Simulation summary

Crystal & System & Functional & Remark & Quadrupole coupling C_Q of ¹⁷O [MHz] \\
\hline
amorphous indium zinc oxide with an atomic In:Zn ratio of 1:3 & O atom (bonded to 1 In and 3 Zn; 3.88 Å from the defect) at interstitial H (charge -1; as H on metal; nearest metals Zn at 1.6 Å, Zn at 1.7 Å, Zn at 2.8 Å, Zn at 3.1 Å and Zn at 3.2 Å) & HSE06 on r2SCAN geometries & such values missed their lab check; a learned potential made the glass; usually not the lowest form at this charge; includes a lasting rearrangement of the glass & 2.42 \\
amorphous Ga-Zn oxide (Ga:Zn = 1:1) & O atom (bonded to 1 Ga and 2 Zn; 3.54 Å from the defect) at interstitial H (charge -1; as H on metal; nearest metals Zn at 1.7 Å, Zn at 1.8 Å, Ga at 3.0 Å, Ga at 3.1 Å and Ga at 3.1 Å) & HSE06 on r2SCAN geometries & such values missed their lab check; a learned potential made the glass; usually not the lowest form at this charge & 5.74 \\